compound; case; theory; remark; surface reaction barrier starting from the adsorbed state [eV]; saddle-point energy relative to the isolated reactants [eV]
methylated a-SiO2 representing SiOCH, with surface densities of 2.8 nm⁻² for Si-CH3 and 1.4 nm⁻² for OH; reaction O-H* + Si(nPr)(OMe)3 → O-Si(nPr)(OMe)2* + MeOH (Si(nPr)(OMe)3 = trimethoxy(propyl)silane), 1.45 nm² cell; ωB97M-V//r²SCAN+rVV10; "r2SCAN+rVV10 missed its lab check on barriers; one patch of a glass that a learned potential made; the saddle covers only part of the step; the slab may have a lower form"; 1.19; 0.14